Q: What does ωB97M-V//ωB97X-D3(BJ) give for the gas-phase ligand exchange Hf(N(CH3)2)3Cp + Al(CH3)3 → Hf(N(CH3)2)2(CH3)Cp + Al(N(CH3)2)(CH3)2?
A: The Eckart transmission coefficient for the highest-energy transition state at 100 °C is 1, the Eckart transmission coefficient for the highest-energy transition state at 200 °C is 1, the Eckart transmission coefficient for the highest-energy transition state at 300 °C is 1 and the Eckart transmission coefficient for the highest-energy transition state at 400 °C is 1.